derived from HSE06, and from the study of a defect (r²SCAN, against HSE06's band edges, with one trapped carrier's self-interaction removed), and from the study of a defect (r²SCAN, against HSE06's band edges) gives an interstitial H atom (H_i) in monoclinic SrTi3O7 (Cm, #8) a formation energy of H⁺ at hydrogen's donor level of 0.97 eV. derived from HSE06, and from the study of a defect (r²SCAN, against HSE06's band edges, with one trapped carrier's self-interaction removed), and from the study of a defect (r²SCAN, against HSE06's band edges) gives an interstitial H atom (H_i) in orthorhombic Li2Ga2TiGeO8 (P2221, #17) a formation energy of H⁺ at hydrogen's donor level of 1.63 eV. derived from HSE06, and from the study of a defect (r²SCAN, against HSE06's band edges) gives an interstitial H atom (H_i) in orthorhombic CaHfO3 a formation energy of H⁺ at hydrogen's donor level of 2.34 eV. derived from HSE06, and from the study of a defect (r²SCAN, against HSE06's band edges) gives interstitial H in La3ScO6 (R-3) a formation energy of H⁺ at hydrogen's donor level of 1.52 eV. derived from HSE06, and from the study of a defect (r²SCAN, against HSE06's band edges) gives an interstitial H atom (H_i) in orthorhombic YB3O6 (Ibam, #72) a formation energy of H⁺ at hydrogen's donor level of 2.00 eV. derived from HSE06, and from the study of a defect (r²SCAN, against HSE06's band edges) predicts that an interstitial H atom (H_i) in tetragonal Ba2HfO4 (I4/mmm, #139) has a formation energy of H⁺ at hydrogen's donor level of 1.63 eV. derived from HSE06, and from the study of a defect (r²SCAN, against HSE06's band edges) predicts that an interstitial H atom (H_i) in monoclinic Mg4Zn3O7 (C2/m, #12) has a formation energy of H⁺ at hydrogen's donor level of 3.42 eV. derived from HSE06, and from a hydrogen-like model (on r²SCAN's band mass), and from the study of a defect (r²SCAN, against HSE06's band edges) predicts that interstitial H in Cd2SiO4 (Fddd) has a formation energy of H⁺ at hydrogen's donor level of 1.52 eV. derived from HSE06, and from a hydrogen-like model (on r²SCAN's band mass), and from the study of a defect (r²SCAN, against HSE06's band edges) gives an interstitial H atom (H_i) in orthorhombic CaSnO3 a formation energy of H⁺ at hydrogen's donor level of 2.25 eV. derived from HSE06, and from the study of a defect (r²SCAN, against HSE06's band edges) predicts that an interstitial H atom (H_i) in monazite-type LaVO4 has a formation energy of H⁺ at hydrogen's donor level of 1.44 eV. derived from HSE06, and from a hydrogen-like model (on r²SCAN's band mass), and from the study of a defect (r²SCAN, against HSE06's band edges) predicts that interstitial H in Ga2Ge2O7 (P-1) has a formation energy of H⁺ at hydrogen's donor level of 2.09 eV. derived from HSE06, and from the study of a defect (r²SCAN, against HSE06's band edges) predicts that an interstitial H atom (H_i) in monoclinic Sr2Sc2O5 (C2/m, #12) has a formation energy of H⁺ at hydrogen's donor level of 1.42 eV. derived from HSE06, and from the study of a defect (r²SCAN, against HSE06's band edges) gives an interstitial H atom (H_i) in polar orthorhombic HfO2 (Pca21, #29) a formation energy of H⁺ at hydrogen's donor level of 2.14 eV. derived from HSE06, and from the study of a defect (r²SCAN, against HSE06's band edges) gives an interstitial H atom (H_i) in orthorhombic Na2SiO3 (Cmc21, #36) a formation energy of H⁺ at hydrogen's donor level of 2.68 eV.